Calculated properties

We ran LDA on the (110) surface of HfSiO4 (I41/amd) (4.7 Å film) and found that its electron affinity (EA) is 4.01 eV.

When a neutral S-on-W antisite in a sheet of WS2 (tungsten disulfide) (36-atom cell) is calculated with r2SCAN, the electron affinity (EA) is 4.87 eV.

We ran r2SCAN+D4 on a (10-10)-oriented surface of wurtzite cadmium telluride (P63mc) (15.9 Å film) and found that its electron affinity (EA) is 3.83 eV. Experimentally, CdTe (cubic, F-43m) has an electron affinity of 4.28 eV.

When a (1 1 0)-oriented surface of chalcopyrite cadmium germanium arsenide (12.6 Å film) is calculated with PW91, the electron affinity (EA) is 4.29 eV.

We ran PBEsol on a 2D sheet of S7 Se1 W4 (remark: doubtful) and found that its electron affinity (EA) is 3.87 eV.

We ran r2SCAN on a 2D sheet of Ga6 S1 Se5 (remark: doubtful) and found that its electron affinity (EA) is 3.62 eV.

When a (1 0 0)-oriented surface of ZrTiO4 (zirconium titanate) (Pmma) (5.8 Å film) is calculated with PBEsol, the electron affinity (EA) is 4.26 eV.

When the (100) surface of rutile GeO2 (P42/mnm) (6.6 Å film) is calculated with revPBE+D3(BJ), the electron affinity (EA) is 5.96 eV.

When a (1 0 0)-oriented surface of C1 Ge1 Si2 (Pmn21) (10.1 Å film) is calculated with PBEsol, the electron affinity (EA) is 4.63 eV.

We ran r2SCAN on a 2D sheet of Fe1 P1 Te3 (C2/m) (1 layer) and found that its electron affinity (EA) is 4.82 eV.

When a neutral S-on-Zr antisite in a sheet of ZrS2 (zirconium disulfide) (36-atom cell) is calculated with r2SCAN (remark: doubtful), the electron affinity (EA) is 5.04 eV.

When a 2D sheet of As1 Cd2 I1 (P3m1) (1 layer) is calculated with LDA (remark: doubtful), the electron affinity (EA) is 4.07 eV.

When a (0001)-oriented surface of α-quartz silica (P3121) (9.1 Å film) is calculated with PBE, the electron affinity (EA) is 4.55 eV. Measurements on SiO2 (amorphous) find an electron affinity of 0.9 eV (300 K, approximate).

When the (11-20) surface of GaAlAsSb (R3m) (6.3 Å film) is calculated with PBEsol, the electron affinity (EA) is 4.81 eV.

We ran PBE+D3(BJ) on a sheet of WSSe (R3m) (1 layer) (remark: doubtful) and found that its electron affinity (EA) is 3.23 eV.

When a 2D sheet of Hf2 S8 Sn1 Ti1 (Cm) (2 layers) is calculated with PBE+D3(BJ) (remark: doubtful), the electron affinity (EA) is 5.81 eV.